{"compound": "trigonal ZrP2O6F2", "space_group": "P-3m1, #164", "method": "r²SCAN-L", "remark": "doubtful", "electron effective mass [electron masses]": 1.18}
{"compound": "Hf2Ti3VN6", "space_group": "Pm", "system": "neutral Hf-on-Ti antisite (site 2 of 3), 24-atom cell", "method": "r2SCAN", "spin polarisation near the Fermi level [%]": 6.84}
{"compound": "NaMnO4", "space_group": "P21/c", "system": "Fe substituting for Mn, 1 in 4", "method": "PBEsol", "net spin moment of the cell [μB]": 1, "largest spin moment on one atom [μB]": 0.579}
{"compound": "tetragonal K2VFCl4", "space_group": "P4/mmm, #123", "method": "r2SCAN", "lattice constant a [Å]": 7.262, "lattice constant c [Å]": 3.883}